r²SCAN gives FeCoSi$_4$ (No. 166) a shear modulus of 58 GPa and a Young's modulus E of 157 GPa.